Calculated properties

[PET-OMAD-S (machine-learned potential)] PtGaGe in F-43m: polycrystalline longitudinal sound velocity = 3.642 km s⁻¹, polycrystalline transverse sound velocity = 1.287 km s⁻¹, Debye temperature from elastic wave velocities = 167.6 K